Relaxed structures from a DFT study of these cases:
- an O vacancy with added H near the interface of orthorhombic Hf0.5Zr0.5O2(100) on amorphous Al2O3
- an O vacancy near the interface of orthorhombic Hf0.5Zr0.5O2(100) on amorphous Al2O3

They can include metastable forms and reference structures, such as a clean host or a free molecule. Learned potentials proposed many of the starting structures, and made any amorphous part.

A periodic cell (Al54HHf25O180Zr25, charge +1), relaxed in r2SCAN:
285
Lattice="11.3069 0 0 0.0483 11.343 0 0 0 24.4208" pbc="T T T"
O 6.199 1.583 0.097
O 7.103 3.961 0.075
O 3.62 8.181 0.106
O 7.505 8.699 0.107
O 4.485 10.764 0.087
O 1.395 3.403 0.175
O 4.684 4.474 0.215
O 8.616 6.123 0.154
O 10.072 10.084 0.374
O 8.936 2.169 0.455
O 11.122 6.448 0.513
O 1.802 10.985 0.523
Zr 6.416 11.088 0.938
Zr 4.138 6.383 1.045
Zr 1.907 1.64 1.144
Zr 8.861 4.264 1.148
Zr 11.091 8.322 1.222
Hf 1.071 5.066 1.416
Hf 9.861 0.621 1.539
Hf 5.537 3.038 1.455
Hf 7.537 7.22 1.495
Hf 3.243 9.731 1.454
O 3.784 1.816 1.804
O 8.164 10.944 1.958
O 10.647 4.024 2.058
O 1.539 8.595 2.058
O 5.921 6.17 2.22
O 9.433 7.926 2.413
O 0.402 1.139 2.495
O 2.79 5.641 2.526
O 5.079 10.215 2.468
O 7.304 3.414 2.568
O 6.062 1.214 2.698
O 3.857 8.001 2.725
O 1.624 3.397 2.784
O 8.362 5.678 2.789
O 10.567 10.278 2.848
O 0.364 6.401 3.097
O 7.085 8.543 3.102
O 2.634 10.944 3.115
O 9.379 1.766 3.202
O 4.868 3.938 3.215
Zr 4.341 0.651 3.713
Zr 8.794 9.667 3.697
Zr 11.135 2.899 3.777
Zr 2.105 7.435 3.78
Zr 6.58 5.136 3.857
Hf 7.546 1.855 4.066
Hf 3.062 4.094 4.106
Hf 9.87 6.383 4.067
Hf 5.315 8.666 4.078
Hf 0.794 10.906 4.088
O 3.159 2.029 4.621
O 0.929 8.866 4.638
O 7.704 11.124 4.615
O 9.985 4.348 4.653
O 5.427 6.624 4.69
O 0.134 1.287 5.131
O 2.398 5.834 5.13
O 9.202 8.108 5.09
O 4.677 10.402 5.121
O 6.925 3.544 5.192
O 5.789 1.318 5.359
O 1.292 3.564 5.404
O 8.08 5.848 5.382
O 3.54 8.14 5.374
O 10.355 10.383 5.424
O 8.832 2.035 5.823
O 4.331 4.303 5.839
O 11.112 6.577 5.812
O 6.607 8.858 5.806
O 2.072 11.089 5.834
Zr 1.938 1.798 6.398
Zr 8.732 4.099 6.404
Zr 4.219 6.38 6.397
Zr 10.998 8.643 6.39
Zr 6.502 10.916 6.374
Hf 9.973 0.628 6.713
Hf 5.485 2.89 6.731
Hf 0.956 5.16 6.715
Hf 7.753 7.438 6.707
Hf 3.254 9.711 6.731
O 6.072 6.271 7.249
O 3.779 1.723 7.283
O 10.568 4.003 7.297
O 1.53 8.589 7.29
O 8.318 10.817 7.286
O 0.444 1.123 7.746
O 2.724 5.672 7.716
O 7.249 3.427 7.773
O 9.513 7.964 7.766
O 5.045 10.215 7.799
O 6.147 1.167 8.013
O 1.598 3.405 8.041
O 8.439 5.688 8.002
O 3.902 7.97 7.995
O 10.646 10.213 8.032
O 9.383 1.785 8.477
O 4.888 3.994 8.489
O 0.361 6.301 8.463
O 7.157 8.522 8.472
O 2.676 10.81 8.503
Zr 4.39 0.6 9.027
Zr 11.085 2.899 9.034
Zr 6.605 5.187 9.015
Zr 2.12 7.4 8.994
Zr 8.841 9.728 9.063
Hf 3.081 4.029 9.344
Hf 9.863 6.418 9.345
Hf 0.815 10.835 9.292
Hf 7.576 1.896 9.391
Hf 5.367 8.613 9.4
O 5.346 6.564 9.829
O 3.169 1.983 9.9
O 0.914 8.807 9.919
O 7.706 11.188 9.921
O 10.041 4.402 9.999
O 2.417 5.746 10.242
O 0.144 1.214 10.31
O 6.997 3.626 10.368
O 9.276 8.139 10.437
O 4.719 10.371 10.502
O 8.037 5.941 10.573
O 5.723 1.392 10.691
O 1.284 3.501 10.706
O 3.506 8.099 10.662
O 10.343 10.435 10.659
O 8.868 2.08 11.139
O 6.732 8.888 11.06
O 4.321 4.233 11.229
O 11.087 6.634 11.222
O 2.055 10.929 11.202
Zr 1.885 1.586 11.496
Zr 4.08 6.293 11.608
Zr 11.066 8.728 11.629
Zr 8.606 4.218 11.667
Zr 6.528 10.92 11.686
Hf 0.797 5.063 11.897
Hf 10.027 0.729 12.048
Hf 7.843 7.455 11.98
Hf 3.414 9.607 12.087
Hf 5.328 2.76 12.221
O 5.891 6.726 12.382
O 8.483 10.78 12.645
O 3.419 1.936 12.742
O 10.443 4.129 12.66
O 2.333 5.987 12.727
O 0.41 1.643 12.913
O 1.425 8.581 12.866
O 7.099 3.405 12.989
O 8.33 5.758 13.145
O 6.111 0.919 13.197
O 9.585 8.18 13.186
O 10.966 10.392 13.297
O 3.815 7.782 13.399
O 9.457 1.956 13.867
Al 10.982 2.977 13.943
O 1.369 3.891 13.862
O 7.175 8.179 13.891
O 2.912 10.435 13.916
Al 5.506 7.538 13.991
Al 9.335 9.892 13.991
O 4.404 3.719 14.137
Al 2.097 7.176 14.075
Al 2.86 2.862 14.156
Al 7.941 2.679 14.342
Al 1.229 9.903 14.254
O 0.297 6.389 14.501
H 7.318 8.928 14.497
Al 6.449 0.212 14.781
Al 7.685 5.66 14.789
O 5.9 5.939 14.844
Al 10.135 7.349 14.761
Al 4.204 9.922 15.081
O 7.939 10.421 15.158
Al 4.434 5.042 15.253
O 2.77 5.789 15.327
O 1.692 8.419 15.341
O 8.141 4.069 15.43
Al 0.981 4.958 15.408
O 7.097 1.677 15.452
O 2.271 2.144 15.549
O 5.216 8.431 15.529
O 10.214 9.028 15.453
O 10.836 3.839 15.595
O 8.874 6.607 15.744
O 0.829 10.974 15.679
O 5.145 11.265 15.833
Al 1.651 0.939 16.548
O 3.259 9.959 16.595
Al 9.409 3.903 16.696
Al 11.118 9.954 16.676
Al 8.264 10.226 16.926
O 4.406 4.798 16.998
Al 2.285 8.618 17.011
Al 6.081 8.092 17.065
Al 7.36 1.912 17.151
O 1.188 5.221 17.233
O 9.103 2.254 17.324
O 7.834 8.578 17.314
O 6.633 6.399 17.441
O 9.842 10.835 17.449
Al 2.931 5.627 17.549
Al 4.373 11.027 17.523
O 7.316 0.209 17.698
Al 8.562 6.849 17.681
O 0.45 1.337 17.8
O 6.47 3.173 17.803
O 3.166 7.347 17.797
O 2.828 0.703 17.858
Al 5.936 4.79 17.913
O 0.808 9.165 17.884
O 9.042 5.053 17.985
O 5.352 9.409 17.958
O 10.346 7.165 18.244
Al 10.089 1.113 18.321
Al 0.214 5.852 18.587
O 5.102 0.329 19.002
Al 1.66 1.095 19.191
Al 0.068 8.319 19.331
Al 6.921 0.099 19.425
O 3.137 5.337 19.352
O 1.24 6.981 19.483
Al 5.033 9.197 19.647
O 5.877 4.888 19.673
O 8.003 6.787 19.704
O 10.231 2.15 19.809
O 1.703 2.849 19.761
O 10.876 4.756 19.801
Al 3.084 7.226 19.801
O 8.865 0.202 19.897
O 5.028 7.456 19.877
O 3.252 9.186 19.868
Al 9.066 5.13 19.97
O 0.548 11.184 19.999
O 9.841 8.898 20.142
O 6.863 1.611 20.347
O 8.129 3.708 20.322
Al 3.084 3.868 20.279
Al 6.331 6.414 20.334
O 6.458 10.027 20.35
Al 4.456 1.068 20.449
O 4.477 2.818 20.362
Al 0.117 3.226 20.434
O 2.782 0.531 20.506
Al 6.298 3.352 20.521
Al 8.633 1.996 20.631
Al 10.275 10.583 20.662
Al 2.07 10.232 20.753
O 0.838 8.927 20.98
Al 8.914 7.695 21.147
O 9.32 5.993 21.576
O 3.05 7.168 21.809
O 5.015 0.291 21.964
O 2.541 4.295 21.959
O 7.746 8.701 22.038
O 0.24 2.775 22.14
O 6.428 6.232 22.075
Al 6.336 10.303 22.103
O 6.266 3.488 22.314
O 8.765 2.047 22.394
O 0.471 6.348 22.442
Al 0.279 8.106 22.42
O 2.784 10.101 22.425
O 10.289 10.576 22.409
O 5.301 8.893 22.53
Al 2.132 5.901 22.649
Al 3.599 8.558 22.802
Al 1.813 2.985 22.934
O 9.873 7.99 22.907
Al 3.652 0.142 23.105
Al 6.586 7.771 23.1
Al 10.059 6 23.298
O 2.743 1.599 23.397
Al 7.347 2.467 23.444
Al 10.2 2.472 23.411
Al 6.055 4.962 23.409
Al 8.846 9.585 23.408
O 7.447 10.882 23.375
O 10.028 4.223 23.776
O 0.817 8.942 23.834
Al 0.246 10.684 23.821
O 11.139 1.104 24.24
O 5.914 6.68 24.325
O 2.408 5.839 24.379

A periodic cell (Al54HHf25O180Zr25, net moment 1 μB), relaxed in r2SCAN:
285
Lattice="11.3069 0 0 0.0483 11.343 0 0 0 24.4208" pbc="T T T"
O 6.187 1.59 0.084
O 7.1 3.962 0.056
O 3.609 8.18 0.11
O 7.515 8.689 0.107
O 4.476 10.77 0.087
O 1.375 3.405 0.154
O 4.681 4.48 0.214
O 8.616 6.114 0.155
O 10.071 10.078 0.372
O 8.944 2.167 0.468
O 11.12 6.446 0.512
O 1.803 10.985 0.514
Zr 6.412 11.097 0.94
Zr 4.134 6.386 1.049
Zr 1.901 1.647 1.132
Zr 8.857 4.254 1.146
Zr 11.091 8.319 1.226
Hf 1.069 5.066 1.412
Hf 9.861 0.616 1.536
Hf 5.532 3.042 1.45
Hf 7.539 7.214 1.497
Hf 3.243 9.733 1.456
O 3.779 1.821 1.786
O 8.161 10.943 1.953
O 10.647 4.028 2.053
O 1.539 8.598 2.061
O 5.919 6.169 2.221
O 9.434 7.92 2.413
O 0.402 1.138 2.484
O 2.789 5.641 2.525
O 5.082 10.212 2.46
O 7.301 3.412 2.558
O 6.058 1.215 2.686
O 3.856 8.001 2.729
O 1.625 3.397 2.772
O 8.361 5.673 2.788
O 10.566 10.272 2.843
O 0.366 6.403 3.093
O 7.087 8.539 3.099
O 2.635 10.946 3.106
O 9.381 1.765 3.196
O 4.866 3.937 3.209
Zr 4.341 0.649 3.713
Zr 8.795 9.665 3.701
Zr 11.137 2.897 3.772
Zr 2.106 7.433 3.787
Zr 6.579 5.136 3.861
Hf 7.547 1.853 4.061
Hf 3.062 4.093 4.107
Hf 9.871 6.381 4.068
Hf 5.32 8.661 4.082
Hf 0.795 10.904 4.083
O 3.157 2.029 4.604
O 9.986 4.346 4.64
O 0.937 8.867 4.638
O 7.707 11.126 4.605
O 5.428 6.619 4.691
O 0.136 1.285 5.114
O 2.4 5.832 5.133
O 9.206 8.107 5.089
O 4.677 10.398 5.104
O 6.927 3.541 5.183
O 5.79 1.316 5.348
O 1.297 3.563 5.398
O 8.082 5.848 5.378
O 3.549 8.132 5.383
O 10.357 10.38 5.415
O 8.833 2.035 5.809
O 4.338 4.303 5.83
O 11.115 6.574 5.806
O 6.617 8.857 5.796
O 2.076 11.089 5.815
Zr 1.939 1.795 6.396
Zr 8.737 4.097 6.402
Zr 4.225 6.373 6.412
Zr 10.998 8.645 6.398
Zr 6.503 10.918 6.377
Hf 9.971 0.627 6.705
Hf 5.493 2.886 6.733
Hf 0.958 5.159 6.718
Hf 7.763 7.441 6.714
Hf 3.248 9.71 6.73
O 3.781 1.733 7.26
O 10.569 4.004 7.277
O 6.08 6.276 7.253
O 1.53 8.577 7.288
O 8.321 10.822 7.278
O 0.439 1.129 7.718
O 2.728 5.665 7.726
O 7.259 3.426 7.768
O 9.528 7.958 7.766
O 5.041 10.213 7.762
O 6.151 1.163 8.001
O 1.581 3.41 8.041
O 8.451 5.692 7.991
O 3.888 7.967 8.02
O 10.656 10.219 8.021
O 9.383 1.775 8.463
O 4.891 3.994 8.472
O 0.369 6.306 8.457
O 7.174 8.537 8.459
O 2.664 10.83 8.466
Zr 4.385 0.605 9.021
Zr 11.069 2.899 9.043
Zr 6.645 5.145 9.007
Zr 2.105 7.413 9.019
Zr 8.845 9.755 9.082
Hf 3.074 4.029 9.327
Hf 0.816 10.872 9.284
Hf 7.596 1.834 9.431
Hf 9.876 6.419 9.354
Hf 5.39 8.611 9.384
O 5.391 6.544 9.816
O 3.142 1.997 9.864
O 0.957 8.854 9.932
O 7.706 11.17 9.94
O 10.011 4.391 9.959
O 0.183 1.246 10.278
O 2.424 5.756 10.263
O 6.99 3.585 10.386
O 9.297 8.139 10.44
O 4.674 10.328 10.399
O 8.045 5.904 10.566
O 10.323 10.471 10.63
O 5.69 1.372 10.656
O 1.292 3.568 10.746
O 3.553 8.075 10.715
O 8.9 2.051 11.149
O 6.7 8.856 11.053
O 4.336 4.233 11.167
O 11.176 6.644 11.191
O 2.093 10.993 11.181
Zr 1.85 1.651 11.496
Zr 4.183 6.225 11.54
Zr 8.66 4.181 11.672
Zr 11.073 8.806 11.657
Zr 6.401 10.848 11.782
Hf 0.916 5.173 11.955
Hf 7.874 7.448 11.967
Hf 3.407 9.658 11.999
Hf 5.398 2.735 12.143
Hf 9.971 0.634 12.194
O 5.84 6.821 12.444
O 10.539 4.193 12.634
O 3.44 2.022 12.677
O 8.475 10.713 12.742
O 2.527 6.094 12.791
O 0.391 1.674 12.941
O 1.535 8.625 12.863
O 7.108 3.463 12.969
O 8.353 5.742 13.118
O 9.68 8.104 13.119
O 11.107 10.391 13.123
O 6.095 1.059 13.2
O 3.868 8.198 13.775
O 7.388 8.269 13.82
O 9.417 2.038 13.863
Al 10.972 3.023 13.925
O 1.45 3.891 13.981
Al 5.695 7.699 14.035
O 2.829 10.643 13.957
Al 2.189 7.288 14.112
Al 8.675 9.527 14.092
H 2.824 0.251 14.242
Al 2.943 2.872 14.152
O 4.423 3.797 14.17
Al 1.135 9.913 14.218
Al 7.858 2.68 14.344
O 0.35 6.386 14.411
Al 6.368 0.205 14.75
Al 10.182 7.338 14.71
Al 7.72 5.682 14.762
O 5.963 6.029 14.844
Al 4.292 9.76 15.017
Al 4.483 5.15 15.236
O 2.465 1.705 15.276
O 7.833 10.53 15.311
O 8.091 4.085 15.421
Al 0.989 5.016 15.402
O 2.807 5.9 15.385
O 1.523 8.456 15.354
O 10.055 9.017 15.406
O 6.995 1.705 15.465
O 10.829 3.898 15.574
O 5.474 8.491 15.601
O 8.948 6.569 15.736
O 0.739 10.945 15.668
O 5.064 11.255 15.805
Al 1.664 0.843 16.495
O 3.284 9.851 16.514
Al 9.383 3.959 16.647
Al 11.019 9.895 16.621
O 4.45 4.857 16.983
Al 2.213 8.622 17.001
Al 8.241 10.285 16.996
Al 7.335 1.933 17.145
Al 6.207 8.125 17.126
O 9.097 2.29 17.226
O 1.199 5.222 17.225
O 7.932 8.606 17.415
Al 2.95 5.663 17.512
O 6.695 6.418 17.464
O 9.854 10.878 17.483
Al 4.373 10.964 17.475
O 0.51 1.442 17.709
Al 8.605 6.846 17.69
O 7.333 0.271 17.782
O 2.791 0.585 17.832
O 3.103 7.375 17.818
O 6.48 3.189 17.859
Al 5.969 4.817 17.914
O 0.738 9.162 17.866
O 9.028 5.044 17.992
O 5.373 9.405 17.979
Al 10.152 1.205 18.152
O 10.364 7.129 18.262
Al 0.233 5.823 18.611
O 5.064 0.306 18.988
Al 1.662 1.074 19.16
O 3.118 5.332 19.323
Al 0.055 8.311 19.338
Al 6.889 0.092 19.479
O 1.221 6.968 19.521
O 10.178 2.069 19.738
O 1.674 2.826 19.74
O 5.871 4.911 19.676
O 8.001 6.779 19.729
Al 4.995 9.203 19.652
O 10.86 4.704 19.789
Al 3.062 7.226 19.796
O 5.004 7.459 19.88
O 3.221 9.185 19.862
Al 9.051 5.109 19.975
O 0.528 11.188 19.96
O 8.727 0.131 20.097
O 9.837 8.882 20.147
O 4.443 2.828 20.338
O 8.124 3.673 20.317
Al 3.046 3.866 20.258
Al 6.321 6.433 20.342
Al 4.455 1.073 20.439
O 6.784 1.619 20.373
Al 0.069 3.155 20.398
O 6.399 10.015 20.378
O 2.771 0.535 20.494
Al 6.273 3.362 20.495
Al 8.584 1.936 20.633
Al 2.053 10.241 20.747
Al 10.24 10.586 20.656
O 0.831 8.935 20.979
Al 8.909 7.682 21.154
O 9.324 5.974 21.579
O 3.044 7.163 21.812
O 2.5 4.288 21.94
O 4.994 0.301 21.972
O 7.742 8.698 22.039
O 0.199 2.733 22.109
O 6.421 6.245 22.08
Al 6.314 10.308 22.12
O 6.231 3.511 22.296
O 8.734 2.052 22.397
O 0.465 6.353 22.443
Al 0.27 8.111 22.417
O 2.774 10.101 22.42
O 10.312 10.562 22.408
Al 2.122 5.896 22.647
O 5.29 8.894 22.556
Al 3.586 8.556 22.805
Al 1.771 2.973 22.91
O 9.866 7.983 22.906
Al 3.633 0.143 23.108
Al 6.585 7.777 23.108
Al 10.059 5.992 23.298
O 2.716 1.599 23.381
Al 7.301 2.483 23.41
Al 10.172 2.46 23.413
Al 6.044 4.975 23.406
Al 8.843 9.58 23.404
O 7.436 10.876 23.386
O 10.029 4.214 23.772
O 0.817 8.933 23.837
Al 0.247 10.677 23.818
O 11.132 1.098 24.233
O 5.911 6.684 24.33
O 2.408 5.834 24.375

A periodic cell (Al54HHf25O180Zr25, net moment 1 μB), relaxed in r2SCAN:
285
Lattice="11.3069 0 0 0.0483 11.343 0 0 0 24.4208" pbc="T T T"
O 6.205 1.594 0.096
O 7.113 3.975 0.071
O 3.626 8.185 0.098
O 7.525 8.695 0.102
O 4.497 10.762 0.084
O 1.413 3.414 0.166
O 4.693 4.482 0.211
O 8.635 6.125 0.168
O 10.078 10.094 0.369
O 8.939 2.176 0.455
O 11.141 6.464 0.509
O 1.823 10.999 0.502
Zr 4.143 6.391 1.045
Zr 6.416 11.104 0.955
Zr 1.91 1.652 1.144
Zr 8.865 4.267 1.16
Zr 11.092 8.336 1.228
Hf 1.08 5.073 1.412
Hf 9.861 0.628 1.542
Hf 5.539 3.048 1.458
Hf 7.544 7.224 1.503
Hf 3.25 9.734 1.456
O 3.788 1.823 1.792
O 8.166 10.948 1.956
O 10.656 4.032 2.056
O 1.542 8.605 2.056
O 5.923 6.174 2.222
O 9.437 7.93 2.414
O 0.403 1.144 2.488
O 2.791 5.648 2.518
O 5.082 10.219 2.464
O 7.303 3.418 2.569
O 6.059 1.218 2.697
O 3.857 8.006 2.724
O 1.626 3.403 2.781
O 8.362 5.681 2.796
O 10.566 10.281 2.84
O 0.364 6.404 3.096
O 7.086 8.546 3.103
O 2.631 10.953 3.101
O 9.376 1.772 3.199
O 4.865 3.943 3.212
Zr 4.338 0.652 3.721
Zr 8.799 9.67 3.712
Zr 11.137 2.903 3.784
Zr 2.103 7.437 3.788
Zr 6.578 5.141 3.87
Hf 7.543 1.856 4.077
Hf 3.061 4.094 4.115
Hf 9.872 6.38 4.08
Hf 5.317 8.66 4.088
Hf 0.792 10.907 4.088
O 3.152 2.03 4.612
O 9.978 4.346 4.649
O 0.921 8.866 4.634
O 7.696 11.124 4.612
O 5.421 6.62 4.696
O 0.123 1.285 5.119
O 2.391 5.832 5.13
O 9.195 8.105 5.093
O 4.668 10.398 5.107
O 6.915 3.545 5.195
O 5.781 1.318 5.36
O 1.29 3.559 5.406
O 8.075 5.848 5.39
O 3.536 8.133 5.373
O 10.338 10.381 5.411
O 8.817 2.034 5.821
O 4.326 4.301 5.841
O 11.104 6.571 5.814
O 6.602 8.854 5.81
O 2.067 11.09 5.812
Zr 1.928 1.794 6.408
Zr 8.718 4.097 6.425
Zr 4.204 6.374 6.416
Zr 10.978 8.643 6.402
Zr 6.481 10.917 6.387
Hf 9.951 0.623 6.715
Hf 0.938 5.147 6.733
Hf 7.74 7.432 6.731
Hf 3.233 9.706 6.734
Hf 5.479 2.886 6.751
O 3.768 1.727 7.272
O 10.553 3.983 7.289
O 6.057 6.268 7.265
O 1.512 8.577 7.282
O 8.293 10.822 7.293
O 0.421 1.122 7.724
O 2.707 5.665 7.725
O 7.241 3.421 7.786
O 9.502 7.957 7.775
O 5.023 10.209 7.772
O 6.13 1.16 8.024
O 8.423 5.684 8.008
O 3.872 7.962 8.002
O 10.626 10.212 8.008
O 1.575 3.4 8.057
O 9.359 1.751 8.486
O 4.869 3.984 8.493
O 0.337 6.288 8.459
O 7.144 8.523 8.49
O 2.643 10.826 8.455
Zr 4.366 0.597 9.036
Zr 6.601 5.151 9.036
Zr 2.084 7.393 9.012
Zr 11.067 2.872 9.06
Zr 8.822 9.751 9.085
Hf 0.793 10.847 9.278
Hf 3.063 4.017 9.373
Hf 9.848 6.413 9.368
Hf 5.352 8.597 9.396
Hf 7.57 1.827 9.457
O 5.349 6.547 9.838
O 3.137 1.976 9.896
O 0.88 8.814 9.907
O 10.015 4.377 9.977
O 7.641 11.144 9.974
O 0.158 1.213 10.292
O 2.377 5.738 10.263
O 6.96 3.578 10.405
O 9.225 8.135 10.447
O 4.638 10.329 10.426
O 8.026 5.89 10.573
O 10.268 10.451 10.621
O 5.667 1.366 10.706
O 1.276 3.497 10.743
O 3.485 8.061 10.656
O 6.602 8.851 11.125
O 2.038 10.931 11.104
O 8.864 2.028 11.167
O 4.307 4.254 11.213
O 11.085 6.618 11.203
Zr 1.848 1.574 11.527
Zr 4.113 6.287 11.622
Zr 11.012 8.768 11.645
Zr 8.632 4.177 11.675
Zr 6.375 10.858 11.791
Hf 0.835 5.099 11.911
Hf 7.819 7.416 11.99
Hf 3.324 9.62 11.993
Hf 9.951 0.61 12.2
Hf 5.365 2.772 12.197
O 5.901 6.68 12.424
O 10.481 4.13 12.648
O 3.419 1.995 12.716
O 2.396 5.992 12.762
O 1.486 8.557 12.794
O 8.418 10.701 12.769
O 0.386 1.622 12.946
O 7.116 3.46 13.007
O 8.383 5.736 13.139
O 11.064 10.354 13.102
O 6.109 1.057 13.229
O 9.604 8.103 13.15
O 3.894 7.854 13.468
O 2.698 10.68 13.73
O 7.267 8.288 13.842
O 9.441 1.974 13.88
Al 10.986 2.978 13.93
O 1.402 3.888 13.894
Al 2.152 7.232 14.047
Al 5.628 7.588 14.028
O 4.418 3.759 14.147
Al 8.618 9.492 14.103
Al 2.896 2.875 14.166
Al 1.145 9.939 14.154
Al 7.919 2.682 14.35
O 0.331 6.376 14.464
Al 10.175 7.339 14.725
Al 4.129 10.503 14.718
Al 6.407 0.252 14.802
Al 7.755 5.629 14.781
O 6.003 5.92 14.828
Al 4.503 5.093 15.237
O 1.575 8.471 15.271
O 7.766 10.468 15.347
Al 0.998 4.968 15.393
O 2.816 5.843 15.368
O 10.044 9.021 15.415
O 7.105 1.704 15.486
O 2.347 2.072 15.541
O 8.177 4.054 15.459
O 10.87 3.822 15.592
O 0.773 10.961 15.642
O 8.936 6.581 15.746
O 5.323 8.097 15.76
O 4.968 0.261 15.851
H 4.563 8.688 15.992
O 3.474 9.812 16.294
Al 1.585 0.923 16.505
Al 11.035 9.918 16.592
Al 9.46 3.878 16.699
Al 2.27 8.683 16.891
O 4.466 4.858 16.99
Al 8.239 10.233 17.017
Al 7.37 1.921 17.171
O 1.204 5.233 17.216
O 9.114 2.248 17.345
Al 6.225 8.01 17.279
Al 2.953 5.692 17.46
O 6.77 6.322 17.504
O 7.921 8.557 17.455
O 9.847 10.829 17.48
Al 4.388 11.003 17.451
Al 8.665 6.808 17.671
O 3.127 7.422 17.75
O 7.308 0.239 17.762
O 2.725 0.444 17.8
O 0.45 1.392 17.778
O 0.809 9.193 17.807
O 6.477 3.148 17.893
Al 5.963 4.772 17.94
O 5.4 9.439 17.922
O 9.169 5.033 18.002
O 10.398 7.178 18.229
Al 10.102 1.109 18.326
Al 0.242 5.848 18.587
O 5.052 0.293 19.01
Al 1.647 1.06 19.153
O 3.153 5.371 19.291
Al 0.097 8.345 19.295
Al 6.907 0.127 19.461
O 1.258 7.003 19.474
Al 5.04 9.267 19.623
O 1.728 2.838 19.718
O 5.865 4.904 19.7
O 8.056 6.758 19.739
Al 3.091 7.252 19.745
O 10.246 2.15 19.816
O 10.93 4.769 19.842
O 5.104 7.501 19.766
O 8.86 0.211 19.93
O 3.271 9.195 19.853
Al 9.109 5.122 20.005
O 0.533 11.174 19.959
O 9.867 8.889 20.143
Al 3.092 3.896 20.228
O 4.473 2.826 20.341
O 8.14 3.71 20.317
Al 6.362 6.431 20.329
O 6.853 1.62 20.385
Al 0.152 3.216 20.426
O 6.469 10.043 20.363
O 2.763 0.539 20.485
Al 4.437 1.077 20.452
Al 6.3 3.36 20.517
Al 8.643 2 20.639
Al 2.082 10.236 20.744
Al 10.272 10.579 20.658
O 0.861 8.939 20.972
Al 8.946 7.684 21.163
O 9.346 5.979 21.614
O 3.093 7.173 21.779
O 2.547 4.31 21.92
O 5.001 0.297 21.962
O 7.765 8.696 22.034
O 0.264 2.774 22.135
O 6.422 6.25 22.07
Al 6.332 10.319 22.114
O 6.271 3.5 22.312
O 8.778 2.066 22.398
O 0.499 6.371 22.439
Al 0.294 8.124 22.415
O 2.8 10.104 22.412
O 10.306 10.583 22.403
O 5.315 8.898 22.528
Al 2.158 5.917 22.626
Al 3.615 8.561 22.793
Al 1.837 3.004 22.924
O 9.89 8 22.907
Al 3.649 0.144 23.119
Al 6.603 7.778 23.101
Al 10.088 6.005 23.318
O 2.758 1.613 23.384
Al 7.356 2.48 23.447
Al 10.216 2.483 23.413
Al 6.06 4.973 23.407
Al 8.851 9.588 23.407
O 7.453 10.886 23.375
O 10.058 4.228 23.792
O 0.827 8.957 23.833
Al 0.253 10.695 23.82
O 11.146 1.113 24.241
O 5.927 6.687 24.325
O 2.425 5.841 24.36
